Computed values

Within r2SCAN, GaRhCrTi in F-43m is found to have a magnetic moment of 1.0 μB/atom.
Within r2SCAN, Al2PtRhLa in P4/nmm is found to have an average Bader charge of La of 1.61 e, an average Bader charge of Rh of -1.92 e, an average Bader charge of Pt of -3.19 e and an average Bader charge of Al of 1.75 e.